Calculated properties

Crystal & Space group & Functional & Heat of formation [eV/atom] \\
\hline
intermetallic Y$_5$Hf & Cmmm, no. 65 & r2SCAN & 0.16 \\